Simulation summary

formula & system & method & remark & ¹⁷O QCC (C_Q) [MHz] \\
\hline
a-InGaZnO$_4$ at a low density of 4.75 g/cm³ & O atom (bonded to 2 In and 1 Ga; 2.86 Å from the defect) at an O vacancy (charge 0; the missing O was bonded to 2 In and 1 Ga; nearest metals In at 1.7 Å, Ga at 1.7 Å, In at 1.8 Å, Zn at 3.4 Å and In at 3.8 Å) & LAK on r²SCAN geometries & such values missed their lab check; a learned potential made the glass & 4.87 \\